compound	space group	system	functional	result
Li2AlIrO4 (lithium aluminum iridium oxide)	P2/m	-1% biaxial strain in the (100) plane	PBEsol	mean atomic volume 9 Å^3/atom
SrY2F8 (strontium yttrium fluoride)	C2/m	-1.5% uniaxial strain along [001]	PBEsol	direction-averaged optical dielectric constant 2.578; polarization-averaged long-wavelength refractive index 1.606
RbLiMgO2	C2/m	-	PBEsol+D3	effective mass of electrons 0.38 m_e
CuPdIn	C2/m	-	AM05	near-Fermi-level density of states (DOS, window half-width ≈ 0.2 eV) 0.394 states/eV per atom
CaCu2P2 (calcium copper phosphide)	P-3m1	-	PBEsol	E_form -0.5 eV atom⁻¹
Ti2VCu	P42/mmc	-	BEEF-vdW	mean atomic volume 15 Å^3/atom
orthorhombic PtSi	Pnma	-	AM05	near-Fermi-level density of states (DOS, window half-width ≈ 0.4 eV) 0.247 states/eV per atom
NaBaLaCl6 (sodium barium lanthanum chloride)	P3	-	r²SCAN	min. optical phonon freq. at Γ (imag. as negative) 68.02 cm⁻¹